1. a shorted capacitor of polar (Pca21) Hf0.5Zr0.5O2 (001) between Ti-ended TiN(111) electrodes, 8 cation planes thick, ordered alloy, rock-salt TiN strained to fit the film, abrupt single-domain model, polarization counted from cubic fluorite, polarized from bottom to top, with one O vacancy between cation planes 3 and 4 from the bottom, on a site that is fourfold in the bulk, one per 79 Å², neutral cell: PBEsol with a finer k-mesh on r²SCAN+rVV10 geometries (remark: not checked against measurements; the film became distorted at an interface) formation energy of a vacancy with respect to O₂ at 0 K, without correction 6.09 eV